DFT results

When MoP₂ [C2/m] is calculated with r2SCAN meta-GGA, the density of states N(E) averaged over approximately EF ± 0.2 eV is 0.223 states/eV per atom, the VRH shear modulus G is 125.5 GPa, the Young's modulus (Voigt–Reuss–Hill average) is 307.3 GPa, the ν (Hill average) is 0.225, the polycrystalline longitudinal sound velocity is 7.693 km/s and the aggregate shear-wave velocity VS is 4.585 km/s.
When LaAu₂ZnSi [I-4m2] (with the lattice vectors of LaAu₂ZnAl) is calculated with r2SCAN meta-GGA, the density of states N(E) averaged over approximately EF ± 0.2 eV is 0.430 states/eV per atom, the ħω_p (directional average) is 4.527 eV, the ωp (basal plane) is 4.894 eV, the Drude plasma energy ħω_p along the c axis is 3.686 eV, the ρ × λ (directional average) is 15.69 10⁻¹⁶ Ω m² and the basal-plane ρλ is 13.19 10⁻¹⁶ Ω m².
When Sn₂SSeTe₂ [P3m1] (-2% (0001) biaxial strain) is calculated with DFT-LDA, the density of states N(E) averaged over approximately EF ± 0.2 eV is 0.343 states/eV per atom.
When CdRhNiSn [F-43m] is calculated with HSE06 hybrid DFT, the density of states N(E) averaged over approximately EF ± 0.2 eV is 0.443 states/eV per atom, the average Fermi velocity is 7.837 10⁵ m/s, the C11 is 150.4 GPa, the C12 is 153.7 GPa and the C44 is 59.28 GPa.
We ran r2SCAN meta-GGA on MgNb₂Ni₃ [P4/mmm] (-0.8% (001) biaxial strain) and found that its density of states N(E) averaged over approximately EF ± 0.2 eV is 0.649 states/eV per atom, its ΔE vs. the undeformed cell is 1.231 meV atom⁻¹ and its average in-plane stress (tensile positive) is -1.908 GPa.
When LaPd₂Ga₃ [P6/mmm] is calculated with r2SCAN meta-GGA, the density of states N(E) averaged over approximately EF ± 0.2 eV is 0.379 states/eV per atom, the ħω_p (directional average) is 5.748 eV, the ωp (basal plane) is 6.074 eV, the Drude plasma energy ħω_p along the c axis is 5.034 eV, the ρ × λ (directional average) is 12.21 10⁻¹⁶ Ω m² and the basal-plane ρλ is 10.78 10⁻¹⁶ Ω m².
We ran WC on TaZr2 [Cmmm] (on the lattice of TaNb2) and found that its density of states N(E) averaged over approximately EF ± 0.2 eV is 1.499 states/eV per atom.
We ran r2SCAN meta-GGA on Sr₂K₂NiO₂Se₂ [I4/mmm] and found that its density of states N(E) averaged over approximately EF ± 0.2 eV is 0.100 states/eV per atom, its spin polarization near the Fermi level is -61.29 % and its max. atomic spin moment ms is 1.650 Bohr magnetons.
We ran r2SCAN meta-GGA on BaLaSn2O6 [Fm-3m] (on the lattice of BaLaAl2O6) (remark: doubtful: the average over energy may be far from the value at the Fermi level itself, and can even change the other way) and found that its density of states N(E) averaged over approximately EF ± 0.2 eV is 0.507 states/eV per atom.
When Ba₂AuIn₃ [Cm] (+3% biaxial strain in (001), no Poisson relaxation) is calculated with optB86b-vdW, the density of states N(E) averaged over approximately EF ± 0.2 eV is 0.659 states/eV per atom.
When Ti₂TaMo₃ [Cmmm] (uniaxial strain ε = +2% along [100]) is calculated with DFT (PBEsol), the density of states N(E) averaged over approximately EF ± 0.2 eV is 1.407 states/eV per atom, the ΔE vs. the undeformed cell is 1.508 meV atom⁻¹ and the tension-positive uniaxial stress is 1.866 GPa.
We ran rVV10 on PtSeTe [P-3m1] and found that its density of states N(E) averaged over approximately EF ± 0.2 eV is 0.415 states/eV per atom.